DFT results

Crystal, Functional, Relative energy (starting structure = 0) [eV]
"Si: silicon with 3 B added and 4 Si removed, in charge state −2, structure c2391c", DFT (r2SCAN), -0.28
"HfO2: polar orthorhombic HfO2 with 1 La and 2 O added, and 1 Hf removed, in charge state −1, structure 03c1c4", DFT (r2SCAN), -0.35
"Cu: the Cu(111) surface with 1 Cl, 2 O and 1 H added, structure 820a7a", PBEsol, -0.78
"SiO2: α-quartz with 2 C, 1 O and 2 H added, structure be7a29", PBEsol, -8.25
"AlN: AlN with 1 Ge added, and 1 Al and 2 N removed, in charge state −1, structure c160e3", PBEsol, -0.70
"GaN: the GaN(10−10) surface with 1 B and 2 O added, and 1 N removed, structure 28b836", DFT (r2SCAN), -5.89
"Al2O3: α-Al2O3 with 1 Al and 1 H added, in charge state +2, structure dd9214", PBEsol, -2.35
"Ru: the Ru(0001) surface with 4 Cl added, structure c6bb0e", PBEsol, -3.28
"SiC: 4H-SiC with 3 Cl and 1 Si added, in charge state +2, structure 4984c3", PBEsol, 2.32